Simulation summary

crystal & functional & d(W-N) to the leaving ligand in the reactant [Å] & Wiberg-Mayer bond order to the leaving group (total) & relaxed force constant of the bond that breaks [N/m] & QTAIM charge of the leaving ligand in the reactant [e] & vertical electronic dissociation energy (unrelaxed fragments) [kJ/mol] \\
\hline
the gas-phase reaction WCl5(NiPr2) → WCl5 + NiPr2 & PBE0-D3(BJ) & 1.936 & 1.16 & 360 & -0.13 & 357 \\
gas-phase reaction WO(NEtMe)4 → WO(NEtMe)3 + NEtMe & PBE0-D3(BJ) & 1.991 & 0.88 & 302 & -0.46 & 355 \\
gas-phase reaction WCl5(NHMe) → WCl5 + NHMe & PBE0-D3(BJ) & 1.933 & 1.14 & 369 & -0.22 & 327 \\
gas-phase reaction WCl3(NH2)3 → WCl3(NH2)2 + NH2 & PBE0-D3(BJ) & 1.935 & 1.14 & 400 & -0.34 & 364 \\